Simulation summary

Ag2ZnSiTe4 (I-4), temperature: 300; HSE06 hybrid DFT; maximum directional lattice thermal conductivity κ_lat at T = 300 K (BTE with HSE06 force constants): 1.40 W m⁻¹ K⁻¹; directionally averaged lattice thermal conductivity κL of the isotopically pure crystal at 300 K from the HSE06 phonon BTE: 1.41 W m⁻¹ K⁻¹; τ_4ph⁻¹/τ_tot⁻¹ for heat-carrying phonons at T = 300 K (HSE06, Boltzmann equation): 21.0 %; mean free path above which phonons carry half of the heat at 300 K (Boltzmann transport, HSE06): 70.6 nm; κ_lat (a axis, 300 K, HSE06 BTE): 1.40 W m⁻¹ K⁻¹; lattice contribution to the thermal conductivity along b at 300 K (Boltzmann transport, HSE06 hybrid functional): 1.40 W m⁻¹ K⁻¹
CaBeO2 (P3_121); r2SCAN meta-GGA; modulus of rigidity: 86 GPa; Young's modulus E: 216 GPa
C16H15N3 (P-1); r2SCAN+D4; crystallographic density Dx: 1.37 g cm⁻³; E_compound − E_competing phases: 171 meV atom⁻¹
Ni2N (dinickel nitride) (P4/mmm); r2SCAN meta-GGA; crystallographic density Dx: 7.79 g cm⁻³; E_compound − E_competing phases: 95 meV atom⁻¹; crystal binding energy relative to isolated atoms: 4.61 eV per atom; Fermi-level density of states: 0.66 per eV per atom